Calculations on the reaction H* + H* → H2(g) (recombinative desorption) at the two atoms of one dimer (Si-H and Ge-H) on H-passivated Si0.5Ge0.5(001)-(2×1) strained to the Si lattice constant (−2.0%) (surface cell area 2.36 nm²) with r²SCAN+rVV10 (remark: one random arrangement of the alloy; other bonds change too; the surface rearranged as it relaxed) yield a R(H-H) in the transition-state geometry, new bond of 1.03 Å, a d(Si–H) at the TS (bond cleaved) of 1.64 Å, a d(Ge–H) at the TS (bond cleaved) of 2.13 Å and a lower bound on the TS imaginary frequency of 950 1/cm. Calculations on the reaction H* + H* → H2(g) (recombinative desorption) at the two atoms of one dimer (Si-H and Si-H) on H-covered Si(001)-2×1, calculated in a cell of four dimers (1.18 nm² cell) with r²SCAN+rVV10 yield a R(H-H) in the transition-state geometry, new bond of 0.96 Å, a transition-state interatomic distance of the Si–H bond broken in the reaction, smaller of two values of 1.69 Å, a TS bond length of the longer of the two Si–H bonds that are cleaved of 2.12 Å and a lower bound on the TS imaginary frequency of 828 1/cm.